Calculations on neutral v<sub>V</sub> (site 1 of 2) in V<sub>2</sub>CGe [R3m] (supercell of 28 atoms) with vdW-DF2 yield a density of states within about 0.4 eV of the Fermi level of 0.609 states/eV per atom.